r2SCAN gives BaPdRhGe$_2$ (I-4m2, tetragonal) a resistivity ρ at 300 K of 49.9 μΩ cm.

PBEsol predicts that Pd (-0.8% [111] uniaxial strain) has a resistivity ρ at 300 K of 7.9 μΩ cm. As measured, unstrained Pd (Fm-3m) has a resistivity of 10.73 μΩ cm (polycrystal, 298 K).

r2SCAN predicts that TiMoNi (I4mm) has a resistivity ρ at 300 K of 32.7 μΩ cm.

r2SCAN predicts that TiTaW$_6$ (Amm2, orthorhombic) has a resistivity ρ at 300 K of 6.1 μΩ cm.

r2SCAN predicts that TiMoPtAl (Pmmm, orthorhombic) has a resistivity ρ at 300 K of 38.8 μΩ cm.

r2SCAN gives AgY$_2$ (P4/mmm, tetragonal) a resistivity ρ at 300 K of 50.6 μΩ cm.

r2SCAN gives RuRh$_4$Al$_5$ (P4/mmm, tetragonal) a resistivity ρ at 300 K of 5.3 μΩ cm.

r2SCAN gives Ti5AgAl4 (P4/mmm) a resistivity ρ at 300 K of 24.5 μΩ cm.

r2SCAN gives La$_2$CuSiAl$_6$ (P4mm, tetragonal) a resistivity ρ at 300 K of 54.4 μΩ cm.

PBEsol gives CuGaZn (P4/nmm, tetragonal) a resistivity ρ at 300 K of 6.1 μΩ cm.

PBEsol gives BaCaIr$_2$N$_2$ (P-4m2, tetragonal) a resistivity ρ at 300 K of 5.8 μΩ cm.

r2SCAN predicts that hcp Cd (P63/mmc) (at 3 GPa) has a resistivity ρ at 300 K of 8.8 μΩ cm. Experimentally, Cd (P63/mmc) at ambient pressure has a resistivity of 6.83 μΩ cm (273 K).

PBEsol predicts that Zr2CO (R-3m) (-0.5% uniaxial strain along [0001]) has a resistivity ρ at 300 K of 14.9 μΩ cm.

r2SCAN predicts that AuAg (P4/nmm, tetragonal) has a resistivity ρ at 300 K of 2.9 μΩ cm.

PBEsol gives rutile-type IrO$_2$ (+2% [110] uniaxial strain) a resistivity ρ at 300 K of 8.7 μΩ cm. Experimentally, unstrained IrO2 (rutile, P42/mnm) has a resistivity of 49 μΩ cm (300 K).

r2SCAN predicts that NbTa$_2$W$_3$ (P-3m1, trigonal) has a resistivity ρ at 300 K of 8.2 μΩ cm.